First-principles data

GeZr3C3Sn [Amm2], on the lattice of GeTa3C3Sn
functional: OFR2
density of states within about 0.2 eV of the Fermi energy: 0.301 states/eV per atom

Ti6HfAl [P-6m2], -0.5% biaxial strain in the (0001) plane
functional: r2SCAN+SOC
density of states within about 0.2 eV of the Fermi energy: 0.811 states/eV per atom
ΔE vs. the undeformed cell: 0.603 meV/atom
average in-plane stress (σxx + σyy)/2 (tensile > 0): -1.196 GPa

YTiInAl [P4mm]
functional: HSE
remark: not the ground state
density of states within about 0.2 eV of the Fermi energy: 0.329 states/eV per atom
spin polarisation of the electronic states near the Fermi level: -4.47 %
maximum local spin moment: 1.302 μB

Pt5Au [P-62m]
functional: r²SCAN
density of states within about 0.2 eV of the Fermi energy: 1.643 states/eV per atom
directionally averaged bare plasma frequency: 5.688 eV
intraband plasma energy for polarisation parallel to the c axis: 5.169 eV
ρ × λ (directional average): 5.905 10⁻¹⁶ Ω m²
ab-plane ρ × λ: 5.531 10⁻¹⁶ Ω m²
ρ0 × λ (∥ c): 6.827 10⁻¹⁶ Ω m²

YCoC2 [Amm2]
functional: GGA-PBEsol
density of states within about 0.2 eV of the Fermi energy: 0.394 states/eV per atom
average vF: 2.371 10⁵ m/s
G_Hill: 104.0 GPa
Young's modulus (Voigt–Reuss–Hill average): 262.1 GPa
Poisson's ratio (Voigt–Reuss–Hill average): 0.261
vL (polycrystal): 7.245 km s⁻¹

AgBPbO4 [I-4], on the lattice of AgBGeO4
functional: r²SCAN
density of states within about 0.2 eV of the Fermi energy: 0.205 states/eV per atom

TaSnSSe3 [P3m1]
functional: DFT-LDA
density of states within about 0.2 eV of the Fermi energy: 0.561 states/eV per atom

FePtCoNi5 [P4/mmm]
functional: WC
density of states within about 0.2 eV of the Fermi energy: 1.162 states/eV per atom
spin polarisation of the electronic states near the Fermi level: -65.56 %
maximum local spin moment: 2.844 μB

LaAg4Zn2 [I4/mmm]
functional: GGA-PBEsol
density of states within about 0.2 eV of the Fermi energy: 0.471 states/eV per atom
G_Hill: 27.63 GPa
Young's modulus (Voigt–Reuss–Hill average): 75.46 GPa
single-crystal elastic constant C11: 131.0 GPa
single-crystal elastic constant C12: 88.45 GPa
single-crystal elastic constant C13: 57.37 GPa

Ba2CuO4 [I4/mmm], on the lattice of Ba2AgO4
functional: DFT-LDA
density of states within about 0.2 eV of the Fermi energy: 0.745 states/eV per atom

TaMoN [P4/nmm]
functional: TPSS
density of states within about 0.2 eV of the Fermi energy: 0.265 states/eV per atom

ScCu5S [P4/mmm]
functional: GGA-PBEsol
density of states within about 0.2 eV of the Fermi energy: 0.515 states/eV per atom

LaPdSi [I4_1md], +2.25% uniaxial strain along [110]
functional: r²SCAN
density of states within about 0.2 eV of the Fermi energy: 0.590 states/eV per atom
ΔE vs. the undeformed cell: 2.920 meV/atom
tension-positive uniaxial stress: 1.885 GPa

Sc4Co [I4/m], -0.5% biaxial strain in the (100) plane
functional: r2SCAN+rVV10
density of states within about 0.2 eV of the Fermi energy: 1.094 states/eV per atom

Ti2MoS5Se [P3m1]
functional: DFT-LDA
density of states within about 0.2 eV of the Fermi energy: 0.302 states/eV per atom

Al5Si [P-62m]
functional: WC
density of states within about 0.2 eV of the Fermi energy: 0.452 states/eV per atom

TiCu2Ga [P4/mmm]
functional: r2SCAN+rVV10
density of states within about 0.2 eV of the Fermi energy: 0.902 states/eV per atom
average vF: 3.400 10⁵ m/s

ZnLaPt [P4/nmm]
functional: HSEsol+SOC
density of states within about 0.2 eV of the Fermi energy: 0.484 states/eV per atom

CuZn3Te4 [P-43m], -1% biaxial strain in the (110) plane
functional: DFT-LDA
density of states within about 0.2 eV of the Fermi energy: 0.452 states/eV per atom
ΔE vs. the undeformed cell: 1.352 meV/atom
average in-plane stress (σxx + σyy)/2 (tensile > 0): -0.877 GPa

ThCr2Si2-type SrCo2Si2
functional: HSE12
density of states within about 0.2 eV of the Fermi energy: 0.180 states/eV per atom

Ti2N [R-3m]
functional: OFR2
density of states within about 0.2 eV of the Fermi energy: 0.816 states/eV per atom
average vF: 3.018 10⁵ m/s

ZrTiAu [Imma], on the lattice of ZrTiIr
functional: revTPSS
density of states within about 0.2 eV of the Fermi energy: 1.330 states/eV per atom

orthorhombic Cu2GeSe3, +1% biaxial strain in the (010) plane, other dimensions held
functional: GGA-PBEsol
density of states within about 0.2 eV of the Fermi energy: 0.167 states/eV per atom
ΔE vs. the undeformed cell: 2.158 meV/atom
average in-plane stress (σxx + σyy)/2 (tensile > 0): 1.582 GPa

Hf4RhAg [P4/mmm]
functional: GGA-PBEsol
density of states within about 0.2 eV of the Fermi energy: 0.538 states/eV per atom
G_Hill: 58.89 GPa
Young's modulus (Voigt–Reuss–Hill average): 154.9 GPa
single-crystal elastic constant C11: 210.5 GPa
single-crystal elastic constant C12: 105.0 GPa
single-crystal elastic constant C13: 113.5 GPa